DFT results

Co3Zn2B2 (space group Cmmm) (spins alternating (001) planes) was studied in HSE06 (remark: doubtful: the cell isn't fully relaxed), where its net magnetization equals 0.00 μ_B/atom.
Within PBEsol+D3, tetragonal Mg2SnSiN4 (space group I-42m, No. 121) (at 3 GPa) is found to have a computed band-gap energy of 1.51 eV.
Within r2SCAN+rVV10, orthorhombic intermetallic HfMo5 (space group Cmmm, No. 65) is found to have a density of states N(E) averaged over approximately E_F ± 0.2 eV of 0.445 states/eV per atom.
tetragonal yttrium cobalt silicide YCo2Si2 (space group I4/mmm, No. 139) (at 5 GPa) was studied in PBEsol+DMFT, where its maximum PM-phase persistent d-shell moment equals 0.132 μB, its maximum instantaneous local moment of a d shell equals 1.365 μB and its m*/m_band equals 1.230.
orthorhombic lithium magnesium chloride Li2MgCl4 (space group Cmmm, No. 65) was studied in HSE06, where its computed minimum vertical band gap equals 7.317 eV.
tetragonal intermetallic TaPt6Sn (space group P4/mmm, No. 123) (-3% biaxial strain in the (001) plane) was studied in LAK, where its density of states N(E) averaged over approximately E_F ± 0.2 eV equals 0.530 states/eV per atom.
Within CHGNet 0.3.0 (machine-learned potential), orthorhombic iron monoboride (space group Cmcm, No. 63) (+1.5% uniaxial strain along [010]) is found to have a strain energy E_s of 0.706 meV/atom and a uniaxial stress σ (positive in tension) of 1.852 GPa.
Within MACE-MPA-0 (machine-learned potential), tetragonal intermetallic Sc2HfPd (space group P4/mmm, No. 123) is found to have a V/N of 20.4 Å^3/atom.
hexagonal magnesium lanthanum zinc arsenide Mg2LaZnAs3 (space group P63/mmc, No. 194) (on the lattice of Mg2LaZnP3) was studied in r2SCAN, where its CBM effective mass equals 0.41 mₑ.
tetragonal tungsten chromium platinum carbide WCr2PtC (space group P4/mmm, No. 123) was studied in WC, where its density of states N(E) averaged over approximately E_F ± 0.4 eV equals 0.876 states/eV per atom and its largest atomic spin magnetic moment equals 1.401 μB.
Within r2SCAN+D3(BJ), triclinic C6F8O4 (space group P-1, No. 2) (at 4.5 GPa) is found to have a computed minimum vertical band gap of 3.455 eV.
In the lab, MnCo2Si (Fm-3m) shows a band gap of 0 eV (full-Heusler, metallic, no gap). Within MS-PBEl, L21 MnCo2Si is found to have a computed band-gap energy of 0.00 eV.
Within HSE06, rhombohedral intermetallic Nb2Co3Zn2 (space group R-3m, No. 166) (no spin) (remark: doubtful: it includes the strain energy of another functional's geometry) is found to have a ΔE vs. the FM-initialized calculation of 250.8 meV per Co atom.
Within r2SCAN, tetragonal intermetallic MgScAl6 (space group P4/mmm, No. 123) (+1% biaxial strain in the (001) plane) is found to have a V/N of 17.4 Å^3/atom.
Within PBEsol, monoclinic intermetallic FeCo3Au3 (space group Cm, No. 8) (-1.5% uniaxial strain along [100]) is found to have a density of states N(E) averaged over approximately E_F ± 0.2 eV of 0.829 states/eV per atom, a degree of spin polarisation around E_F of -60.24 %, a largest atomic spin magnetic moment of 2.729 μB, a strain energy E_s of 0.701 meV/atom and a uniaxial stress σ (positive in tension) of -1.204 GPa.
Within HSE06, rhombohedral calcium indium lead chloride CaIn2PbCl6 (space group R3, No. 146) is found to have a computed minimum vertical band gap of 4.453 eV and a hole conductivity effective mass (directional harmonic mean) of 3.286 mₑ.